First-principles data

When Hf replacing Zr (Hf_Zr) in rhombohedral ZrNb₃C₄ (R3̄m, No. 166) (1 out of 4) is calculated with PET-OMAD-S (machine-learned potential), the substitution energy is -0.11 eV.

We ran PBEsol on a neutral vacant Cs site (Va_Cs) in α-CsCl (Pm3̄m, No. 221) (in the cesium-rich limit, using a cell of 32 atoms) and found that its formation energy is 4.80 eV.

When rhombohedral LiAg₃O₂ (R3̄m, No. 166) is calculated with PBE, the elastic constant C44 is 7.42 GPa.

When rutile VO₂ is calculated with RPBE, the net magnetic moment is 0.33 μB/atom.